Computed values

| Formula | Symmetry | Case | Theory | Input longitudinal modulus for the AMSET calculation [GPa] |
|---|---|---|---|---|
| rhombohedral Sc2GeI2 | R-3m | - | strained cells' stresses (r²SCAN+rVV10) | 56 |
| monoclinic In2Te2S | Cc | temperature: 600, bands: hse06, carriers: holes, doping: 19 | strained cells' stresses (r²SCAN+rVV10) | 39 |